Simulation summary

## hydroxylated m-ZrO2(-111) slab with 4.5 bridge-bonded OH per nm² of surface, Cl atom (in Cl4Ta; bonded to Ta, and to Zr of the surface; accepting an H bond from O; Cl-Ta 2.63 Å, Cl-surface Zr 2.75 Å) of the adsorbed product of the step O-H* + TaCl5 → O-TaCl4* + HCl, θ = 0.75 nm⁻²
HSE06 ΔSCF on r2SCAN+rVV10 geometries results
remark: its lab check passed, but had no case like this; the product may have lower forms
Cl 2p3/2 core-level binding energy (CLBE, from the surface's pre-adsorption vacuum level, aligned to one measured peak): 203.14 eV

## uncovered (111) face of rhodium, Cl atom (bonded to W, and to 2 Rh of the surface; one of 2 alike) of intact adsorbed WCl6, θ = 1.01 nm⁻²
PBEsol ΔSCF on r2SCAN+rVV10 geometries results
remark: its lab check passed, but had no case like this; at best metastable, as a reacted form is lower
Cl 2p3/2 binding energy (referenced to the Fermi level, calibrated to one measured line): 199.16 eV

## (2×1)-reconstructed Si(100) surface with each dimer atom capped by one Cl, surface Cl atom (bonded to Si of the adsorbate; 0.1 Å below the adsorbate-free surface's top heavy atom) beside reacted SiCl2 (turned into Cl3Si (with Cl from the slab, on Si)), θ = 0.85 nm⁻²
r2SCAN ΔSCF on r2SCAN+rVV10 geometries results
remark: its lab check passed, but had no case like this; other products may be lower
Cl 2p3/2 core-level binding energy (CLBE, from the surface's pre-adsorption vacuum level, aligned to one measured peak): 204.86 eV

## bare θ-TaN(0001), ending in Ta, Cl atom (in Cl2Mo; bonded to Mo) of reacted MoCl5 (split into Cl2Mo (on Ta) and 3 × Cl (on Ta)), θ = 1.12 nm⁻²
r2SCAN ΔSCF on r2SCAN+rVV10 geometries results
remark: its lab check passed, but had no case like this; the surface is metastable, as it has a lower form; other products may be lower
Cl 2p3/2 binding energy (referenced to the Fermi level, calibrated to one measured line): 197.85 eV

## (NH2 + H)/AlN(10-10) (one Al-NH2 bond per top Al, one N-H bond per top N), Cl atom (bonded to Al) of intact adsorbed AlCl3, θ = 1.08 nm⁻²
r2SCAN ΔSCF on r2SCAN+rVV10 geometries results
remark: its lab check passed, but had no case like this
Cl 2p3/2 core-level binding energy (CLBE, from the surface's pre-adsorption vacuum level, aligned to one measured peak): 202.19 eV

## hydroxylated monoclinic HfO2 (-111) facet with 2.3 terminal OH and 2.3 μ-OH groups per nm², Cl atom (bonded to Si, and to Hf of the surface) of intact adsorbed SiCl2, θ = 0.76 nm⁻²
HSE06 ΔSCF on r2SCAN+rVV10 geometries results
remark: its lab check passed, but had no case like this; at best metastable, as a reacted form is lower
Cl 2p3/2 core-level binding energy (CLBE, from the surface's pre-adsorption vacuum level, aligned to one measured peak): 203.56 eV

## uncovered (111) face of platinum, Cl atom (bonded to Hf) of intact adsorbed HfCl4, θ = 0.94 nm⁻²
PBEsol ΔSCF on r2SCAN+rVV10 geometries results
remark: its lab check passed, but had no case like this; a charge-transfer final state, so the main line may lie higher
Cl 2p3/2 binding energy (referenced to the Fermi level, calibrated to one measured line): 198.08 eV

## bare Cu(111), Cl atom (bonded to W, and to Cu of the surface; one of 2 alike) of intact adsorbed WCl5, coverage 1.14 per nm²
RPBE ΔSCF on r2SCAN+rVV10 geometries results
remark: its lab check passed, but had no case like this; may be in another magnetic state
Cl 2p3/2 binding energy (referenced to the Fermi level, calibrated to one measured line): 198.18 eV

## clean h-La2O3(0001) surface, Cl atom (bonded to 2 La of the surface) of reacted SiH2Cl2 (split into ClH2Si (on La and O) and Cl (on La)), θ = 0.83 nm⁻²
PBEsol ΔSCF on r2SCAN+rVV10 geometries results
remark: its lab check passed, but had no case like this; other products may be lower; a little less sure, as it converged slowly
Cl 2p3/2 core-level binding energy (CLBE, from the surface's pre-adsorption vacuum level, aligned to one measured peak): 202.49 eV

## uncovered (100) face of Si0.5Ge0.5, reconstructed into asymmetric dimers with primitive (2×2) periodicity, Cl atom (bonded to Ta; Cl-Ta 2.25 Å) of intact adsorbed TaCl5, θ = 0.82 nm⁻²
HSE06 ΔSCF on r2SCAN+rVV10 geometries results
remark: its lab check passed, but had no case like this; one random arrangement of the alloy; partly dissociated, with a bond stretched by over 18%; less sure, as electrons probably drifted into a level that the hole pulls down
Cl 2p3/2 core-level binding energy (CLBE, from the surface's pre-adsorption vacuum level, aligned to one measured peak): 204.76 eV

## Ge(100)-2×1 surface saturated with H–Ge–Ge–SH dimers, all oriented the same way within a row, Cl atom (in Cl3Hf; bonded to Hf; Cl-Hf 2.38 Å; one of 2 alike) of the adsorbed product of the step S-H* + HfCl4 → S-HfCl3* + HCl, θ = 0.78 nm⁻²
PBEsol ΔSCF on r2SCAN+rVV10 geometries results
remark: its lab check passed, but had no case like this; the product may have lower forms
Cl 2p3/2 core-level binding energy (CLBE, from the surface's pre-adsorption vacuum level, aligned to one measured peak): 203.58 eV

## bare bixbyite In2O3(111), Cl atom (bonded to 2 In of the surface) of reacted TiCl4 (split into Cl3Ti (on In and O) and Cl (on In)), coverage 0.56 per nm²
HSE06 ΔSCF on r2SCAN+rVV10 geometries results
remark: its lab check passed, but had no case like this; other products may be lower
Cl 2p3/2 core-level binding energy (CLBE, from the surface's pre-adsorption vacuum level, aligned to one measured peak): 203.51 eV

## wurtzite ZnO(10-10) face after fluorination to 11.9 F atoms per nm², Cl atom (in AlCl2; bonded to Al; Cl-Al 2.16 Å) of reacted AlCl3 (split into AlCl2 (on F and O) and Cl (on Zn)), θ = 0.75 nm⁻²
r2SCAN ΔSCF on r2SCAN+rVV10 geometries results
remark: its lab check passed, but had no case like this; the surface is metastable, as it has a lower form; other products may be lower
Cl 2p3/2 core-level binding energy (CLBE, from the surface's pre-adsorption vacuum level, aligned to one measured peak): 205.54 eV

## α-cristobalite SiO2(101) with 2.4 OSiMe3 and 2.4 OH per nm², Cl atom (bonded to Nb; Cl-Nb 2.27 Å) of intact adsorbed NbCl5, coverage 0.61 per nm²
PBEsol ΔSCF on r2SCAN+rVV10 geometries results
remark: its lab check passed, but had no case like this; one of several forms of this termination
Cl 2p3/2 core-level binding energy (CLBE, from the surface's pre-adsorption vacuum level, aligned to one measured peak): 204.51 eV

## O-terminated TiN(111) (1 ML of O on the sites of the next N layer, with H on one third of the O atoms), Cl atom (in Cl3Ti; bonded to Ti; one of 3 alike) of the adsorbed product of the step O-H* + TiCl4 → O-TiCl3* + HCl, θ = 1.08 nm⁻²
RPBE ΔSCF on r2SCAN+rVV10 geometries results
remark: its lab check passed, but had no case like this; an idealized termination; the product may have lower forms
Cl 2p3/2 binding energy (referenced to the Fermi level, calibrated to one measured line): 197.93 eV